PBEsol run on ZrRu3C (#166) finished: electronic DOS in a window of about ±0.4 eV centered on the Fermi energy = 0.335 states/eV per atom
WC run on La3Pt4Ge4 (Immm) finished: electronic DOS in a window of about ±0.4 eV centered on the Fermi energy = 0.660 states/eV per atom
LDA run on NiAgAl2 (#123) finished: electronic DOS in a window of about ±0.4 eV centered on the Fermi energy = 0.272 states/eV per atom
HSE06 run on Ag3GaBi3S8 (#166) finished: electronic DOS in a window of about ±0.4 eV centered on the Fermi energy = 0.230 states/eV per atom
vdW-DF2 run on NbAu2 (#191), tungsten on the niobium site, 1 in every 9 substituted finished: electronic DOS in a window of about ±0.4 eV centered on the Fermi energy = 0.476 states/eV per atom
HSE06 run on MgIr3 (#139) finished: electronic DOS in a window of about ±0.4 eV centered on the Fermi energy = 0.504 states/eV per atom
v2-sregTM run on Mg4Pd3 (R-3), neutral H interstitial, 28-atom cell finished: electronic DOS in a window of about ±0.4 eV centered on the Fermi energy = 0.366 states/eV per atom
r2SCAN+rVV10 run on Zr2Ni3Ir (#166) finished: electronic DOS in a window of about ±0.4 eV centered on the Fermi energy = 0.903 states/eV per atom
rMS-RPBEl run on AgCu4In (#216), neutral vacancy on the silver sublattice, simulation box of 24 atoms finished: electronic DOS in a window of about ±0.4 eV centered on the Fermi energy = 0.357 states/eV per atom
PBEsol run on Ir2ZnAl (#123) finished: electronic DOS in a window of about ±0.4 eV centered on the Fermi energy = 0.305 states/eV per atom, Voigt–Reuss–Hill shear modulus = 120.7 GPa, Young's modulus E in the Hill approximation = 310.7 GPa, elastic stiffness coefficient c11 = 379.6 GPa, elastic stiffness coefficient c12 = 174.8 GPa, elastic stiffness coefficient c13 = 177.3 GPa
r²SCAN run on InGaNAs (Cm), C substituting for N (next to 1 Ga and 3 In), 1 in 8 finished: electronic DOS in a window of about ±0.4 eV centered on the Fermi energy = 0.155 states/eV per atom
r²SCAN run on L21 Zr2TiAl, tantalum on the zirconium site, 1 in every 16 substituted finished: electronic DOS in a window of about ±0.4 eV centered on the Fermi energy = 0.738 states/eV per atom, spin polarisation in the vicinity of the Fermi level = -10.94 %, maximum local spin moment = 1.775 μ_B
HSE06 run on Nb8AsP7 (#38), neutral niobium interstitial, simulation box of 32 atoms finished: electronic DOS in a window of about ±0.4 eV centered on the Fermi energy = 0.254 states/eV per atom
HSEsol run on NiAs-type AlAs finished: electronic DOS in a window of about ±0.4 eV centered on the Fermi energy = 0.153 states/eV per atom
HSE06 run on D019 Fe3Ga, ruthenium on the iron site, 1 in every 18 substituted finished: electronic DOS in a window of about ±0.4 eV centered on the Fermi energy = 0.379 states/eV per atom, spin polarisation in the vicinity of the Fermi level = -35.07 %, total spin magnetic moment of the cell = 46.71 μ_B, maximum local spin moment = 2.957 μ_B
r²SCAN run on RuO2 (#136), cadmium on the ruthenium site, 25% Cd substitution (remark: doubtful: the average over energy may be far from the value at the Fermi level itself, and can even change the other way) finished: electronic DOS in a window of about ±0.4 eV centered on the Fermi energy = 0.582 states/eV per atom
r²SCAN run on ScHfN2 (#166), neutral hafnium antisite on the scandium site, simulation box of 28 atoms (remark: doubtful) finished: electronic DOS in a window of about ±0.4 eV centered on the Fermi energy = 0.214 states/eV per atom
TPSS run on Pd16Te15Cl (#187) finished: electronic DOS in a window of about ±0.4 eV centered on the Fermi energy = 0.537 states/eV per atom
optB88-vdW run on HfZrCu6 (#25) finished: electronic DOS in a window of about ±0.4 eV centered on the Fermi energy = 0.493 states/eV per atom
PBEsol run on RhHg2 (#123) finished: electronic DOS in a window of about ±0.4 eV centered on the Fermi energy = 0.414 states/eV per atom
LDA run on Sc4BiTe3 (#139) finished: electronic DOS in a window of about ±0.4 eV centered on the Fermi energy = 0.728 states/eV per atom
HISS run on Rh3Bi2Se2 (#12), chlorine on the selenium site, 1 in every 8 substituted finished: electronic DOS in a window of about ±0.4 eV centered on the Fermi energy = 0.327 states/eV per atom
LDA run on Y2PTe (#166) finished: electronic DOS in a window of about ±0.4 eV centered on the Fermi energy = 0.363 states/eV per atom
PBEsol+U run on Y2Ir3Zn (#166) finished: electronic DOS in a window of about ±0.4 eV centered on the Fermi energy = 0.742 states/eV per atom
r²SCAN run on Pt5PdTe12 (C2/m), neutral Te vacancy (site 3 of 4), 36-atom cell finished: electronic DOS in a window of about ±0.4 eV centered on the Fermi energy = 0.363 states/eV per atom
LDA run on Hf3TaSe8 (#164), neutral vacancy on the hafnium sublattice (site 2 of 2), simulation box of 36 atoms finished: electronic DOS in a window of about ±0.4 eV centered on the Fermi energy = 0.462 states/eV per atom
OFR2 run on ZrRh6Ga (#123) finished: electronic DOS in a window of about ±0.4 eV centered on the Fermi energy = 0.888 states/eV per atom
HSE06 run on Cu9ZnGa2 (#123), neutral zinc antisite on the gallium site, simulation box of 48 atoms finished: electronic DOS in a window of about ±0.4 eV centered on the Fermi energy = 0.219 states/eV per atom
HSE06 run on C15 TiCo2, germanium on the titanium site, 25% Ge substitution finished: electronic DOS in a window of about ±0.4 eV centered on the Fermi energy = 0.741 states/eV per atom
WC run on MnCo2Sn (#225) finished: electronic DOS in a window of about ±0.4 eV centered on the Fermi energy = 0.428 states/eV per atom, spin polarisation in the vicinity of the Fermi level = 53.20 %, maximum local spin moment = 3.090 μ_B [lab value: ordered moment = 3.6 μB (L2_1, for Mn)]
PBEsol run on Ba5InGa2 (I4/mcm), neutral Ar interstitial, 32-atom cell (remark: doubtful: it relaxed to a cell whose proportions differ from the given one's by over 8%) finished: electronic DOS in a window of about ±0.4 eV centered on the Fermi energy = 1.105 states/eV per atom
r²SCAN run on Co2PdNi (P3m1), Cu substituting for Pd (next to 3 Co and 9 Pd), 25% Cu (remark: doubtful: the average over energy may be far from the value at the Fermi level itself, and can even change the other way) finished: electronic DOS in a window of about ±0.4 eV centered on the Fermi energy = 0.864 states/eV per atom